We ran r2SCAN meta-GGA on Fe₂Ti₃O₉ (space group #15) and found that its OER overpotential is 1.51 V, its Gibbs free energy change for converting adsorbed OH to adsorbed O is 2.74 eV, its OH adsorption free energy is 0.82 eV and its absolute deviation of ΔG_O − ΔG_OH from 1.6 eV is 1.14 eV. We ran r2SCAN+U on Zn₃CoO₄ (space group #31) and found that its OER overpotential is 0.64 V, its Gibbs free energy change for converting adsorbed OH to adsorbed O is 1.87 eV, its OH adsorption free energy is 0.41 eV and its absolute deviation of ΔG_O − ΔG_OH from 1.6 eV is 0.27 eV. We ran r2SCAN meta-GGA on BaAgO₂ (space group #62) and found that its OER overpotential is 0.82 V, its Gibbs free energy change for converting adsorbed OH to adsorbed O is 2.05 eV, its OH adsorption free energy is 0.63 eV and its absolute deviation of ΔG_O − ΔG_OH from 1.6 eV is 0.45 eV. When double perovskite Ba₂CoMoO₆ (u: Mo 7) is calculated with r2SCAN+U with 7 eV on Mo, the OER overpotential is 0.53 V, the Gibbs free energy change for converting adsorbed OH to adsorbed O is 1.65 eV and the OH adsorption free energy is 0.06 eV. We ran r2SCAN+U on Fe5RhB2O12 (space group P21/m) and found that its OER overpotential is 1.04 V, its Gibbs free energy change for converting adsorbed OH to adsorbed O is 2.27 eV and its OH adsorption free energy is 1.35 eV. When KMnW₂O₈ (space group #2) is calculated with r2SCAN meta-GGA, the OER overpotential is 0.41 V, the Gibbs free energy change for converting adsorbed OH to adsorbed O is 1.64 eV, the OH adsorption free energy is 1.14 eV and the absolute deviation of ΔG_O − ΔG_OH from 1.6 eV is 0.04 eV. When TiGeVO₆ (space group #102) is calculated with r2SCAN+U, the OER overpotential is 0.71 V, the Gibbs free energy change for converting adsorbed OH to adsorbed O is 1.94 eV, the OH adsorption free energy is 0.52 eV and the absolute deviation of ΔG_O − ΔG_OH from 1.6 eV is 0.34 eV. When inverse spinel NiMn₂O₄ (space group #91) is calculated with r2SCAN+U, the OER overpotential is 0.89 V, the Gibbs free energy change for converting adsorbed OH to adsorbed O is 2.12 eV, the OH adsorption free energy is 1.07 eV and the absolute deviation of ΔG_O − ΔG_OH from 1.6 eV is 0.52 eV.